formula & space group & method & result \\
\hline
Th2OsI2 & R-3m & the learned potential PET-MAD, at its own relaxed structure and not DFT's & volume in a learned potential, at its own relaxed structure 34.11 Å³ per atom; formation energy in a learned potential, at its own relaxed structures -1.109 eV per atom; energy above rivals in a learned potential, at its own relaxed structures -87 meV per atom \\
PaO2F & Pnma & the learned potential PET-MAD, at its own relaxed structure and not DFT's & volume in a learned potential, at its own relaxed structure 12.59 Å³ per atom; formation energy in a learned potential, at its own relaxed structures -3.932 eV per atom; energy above rivals in a learned potential, at its own relaxed structures 39 meV per atom \\
Hf$_{4}$HgF$_{2}$ & P$\bar{3}$m1 & the learned potential PET-MAD, at its own relaxed structure and not DFT's & volume in a learned potential, at its own relaxed structure 18.76 Å³ per atom; formation energy in a learned potential, at its own relaxed structures -1.420 eV per atom; energy above rivals in a learned potential, at its own relaxed structures 108 meV per atom \\
Li$_{5}$SbTe & I4$_{1}$md & the learned potential PET-MAD, at its own relaxed structure and not DFT's & volume in a learned potential, at its own relaxed structure 20.01 Å³ per atom; formation energy in a learned potential, at its own relaxed structures -0.910 eV per atom; energy above rivals in a learned potential, at its own relaxed structures 31 meV per atom \\
Na$_{2}$Ba$_{2}$FeO$_{2}$S$_{2}$ & I4/mmm & the learned potential PET-OMATPES, at its own relaxed structure and not DFT's & volume in a learned potential, at its own relaxed structure 20.08 Å³ per atom; formation energy in a learned potential, at its own relaxed structures -1.882 eV per atom; energy above rivals in a learned potential, at its own relaxed structures 82 meV per atom \\
RaSrLaI$_{7}$ & C2/m & the learned potential PET-MAD, at its own relaxed structure and not DFT's & volume in a learned potential, at its own relaxed structure 76.82 Å³ per atom; formation energy in a learned potential, at its own relaxed structures -1.856 eV per atom \\
NaAl3V2O9 & P-3 & the learned potential PET-OMATPES, at its own relaxed structure and not DFT's & volume in a learned potential, at its own relaxed structure 9.59 Å³ per atom; formation energy in a learned potential, at its own relaxed structures -2.885 eV per atom; energy above rivals in a learned potential, at its own relaxed structures 46 meV per atom \\
Ta$_{6}$Ni$_{6}$Os$_{8}$Be$_{9}$ & Fm$\bar{3}$m & the learned potential PET-OMATPES, at its own relaxed structure and not DFT's & volume in a learned potential, at its own relaxed structure 12.26 Å³ per atom; formation energy in a learned potential, at its own relaxed structures -0.266 eV per atom; energy above rivals in a learned potential, at its own relaxed structures 205 meV per atom \\
Ag$_{2}$NiPtO$_{4}$ & P2/m & the learned potential PET-OMATPES, at its own relaxed structure and not DFT's & volume in a learned potential, at its own relaxed structure 12.68 Å³ per atom; formation energy in a learned potential, at its own relaxed structures -0.649 eV per atom; energy above rivals in a learned potential, at its own relaxed structures -17 meV per atom \\
K$_{2}$Sr$_{3}$Si$_{8}$ & C2 & the learned potential PET-MAD, at its own relaxed structure and not DFT's & volume in a learned potential, at its own relaxed structure 29.74 Å³ per atom; formation energy in a learned potential, at its own relaxed structures -0.254 eV per atom; energy above rivals in a learned potential, at its own relaxed structures 90 meV per atom \\
BaMg$_{2}$P$_{2}$ & I4/mmm & the learned potential PET-MAD, at its own relaxed structure and not DFT's & volume in a learned potential, at its own relaxed structure 24.16 Å³ per atom; formation energy in a learned potential, at its own relaxed structures -1.110 eV per atom; energy above rivals in a learned potential, at its own relaxed structures 34 meV per atom \\
Ti$_{3}$Ni$_{2}$Be$_{3}$Si & P$\bar{6}$2m & the learned potential PET-OMATPES, at its own relaxed structure and not DFT's & volume in a learned potential, at its own relaxed structure 12.19 Å³ per atom; formation energy in a learned potential, at its own relaxed structures -0.337 eV per atom; energy above rivals in a learned potential, at its own relaxed structures 208 meV per atom \\